formula, space group, system, functional, remark, result
orthorhombic Ca3GeSe4, "Pmm2, orthorhombic", -, r2SCAN and r2SCAN+rVV10, -, optical dielectric constant 7.78; ionic dielectric constant 26.8; refractive index 2.79; birefringence Δn 0.426; below-gap reflectance 0.223; electronic part of the polarisability (αel) 33.4 Å³ per formula unit
antifluorite Li2O, -, at a temperature of 300 K, DFT-r2SCAN, -, frequency ω at which the normalized cumulative κL reaches 50% 232 cm⁻¹; frequency ω at which the normalized cumulative κL reaches 90% 431 cm⁻¹
monoclinic CrCuP2Se6, "C2, monoclinic", -, r2SCAN+rVV10 and PBEsol+U, -, optical dielectric constant 16.0; refractive index 4.00; birefringence Δn 1.723; below-gap reflectance 0.360; electronic part of the polarisability (αel) 44.1 Å³ per formula unit; max. polar LO freq. 490 cm⁻¹
monoclinic VO5As, "P2_1/c, monoclinic", -, r2SCAN+rVV10, -, average on-site force constant of V 602 N/m; average on-site force constant of As 728 N/m; average on-site force constant of O 290 N/m
tetragonal BiZnCa2N, "P4/mmm, tetragonal", -, DFT-r2SCAN, -, "single-axis rms displacement u_rms (Ca, 298 K) 0.093 Å; single-axis rms displacement u_rms (Zn, 298 K) 0.128 Å; single-axis rms displacement u_rms (Bi, 298 K) 0.092 Å; single-axis rms displacement u_rms (N, 298 K) 0.089 Å"
4H-NbSe2, "P-6m2, hexagonal", -, r2SCAN+rVV10, without LO-TO splitting, maximum zone-center phonon frequency (no LO-TO splitting) 309 cm⁻¹
monoclinic BiSe2, "C2/m, monoclinic", XPS Bi 4f7/2 signal, DFT-HSE06, -, binding energy relative to the valence band maximum 156.27 eV
B1 YAs, -, conduction electrons, HSE06 + spin-orbit coupling, -, Seebeck coefficient α for a doping density of 1e+18/cm³ at 900 K -26 uV/K; Seebeck coefficient α for a doping density of 1e+19/cm³ at 900 K -27 uV/K; Seebeck coefficient α for a doping density of 1e+20/cm³ at 900 K -33 uV/K; Seebeck coefficient α for a doping density of 1e+21/cm³ at 900 K -44 uV/K